dissociation of adsorbed Rh(CH2CHCHCH2) into adsorbed Rh(CH2CHCCH2) and H on Rh(211)
functional: harmonic transition-state theory on RPBE//rev-vdW-DF2
log10 of the forward rate constant in s⁻¹ at 200 °C: 3.7
log10 of the forward rate constant in s⁻¹ at 300 °C: 5.3
log10 of the forward rate constant in s⁻¹ at 400 °C: 6.4
log₁₀(k_−1/s⁻¹), reverse step, per site with θ = 1 for each reacting adsorbate, T = 300 °C: 6.4